According to LAK on r2SCAN geometries, an O atom (bonded to 2 Ga and 1 Zn; 3.20 Å from the defect) at an O vacancy holding one H (charge -1; as H on metal; the missing O was bonded to 4 In; nearest metals In at 1.9 Å, In at 2.0 Å, In at 2.5 Å, In at 2.7 Å and Ga at 3.6 Å) in a-InGaZnO₄ at a low density of 5.53 g/cm³ (remark: such values missed their lab check; a learned potential made the glass; metals trap two of the electrons, and in HSE06 such forms are almost never as stable as charge +1; includes a lasting rearrangement of the glass) has a ¹⁷O quadrupole coupling C_Q (eQV_zz/h) of 4.43 MHz.